Computed values

| Compound | Symmetry | Theory | Result |
|---|---|---|---|
| ZnMnSiO5 | P-1, triclinic | r²SCAN+U | elastic stiffness constant C11 330 GPa; elastic stiffness constant C12 106 GPa; elastic stiffness constant C13 87.3 GPa; elastic stiffness constant C22 248 GPa; elastic stiffness constant C23 97.1 GPa; elastic stiffness constant C33 237 GPa |
| CaScSe2 | R-3m | r2SCAN | elastic stiffness constant C11 125 GPa; elastic stiffness constant C12 32.8 GPa; elastic stiffness constant C13 45.6 GPa; elastic stiffness constant C33 116 GPa; elastic stiffness constant C44 58.4 GPa; elastic stiffness constant C14 18.0 GPa |
| Zr13Ti2 | P-1 | r2SCAN | elastic stiffness constant C11 158 GPa; elastic stiffness constant C12 69.2 GPa; elastic stiffness constant C13 68.7 GPa; elastic stiffness constant C22 162 GPa; elastic stiffness constant C23 67.6 GPa; elastic stiffness constant C33 159 GPa |
| Ba4PbS5 | I4, tetragonal | r²SCAN+rVV10 | elastic stiffness constant C16 -13.8 GPa |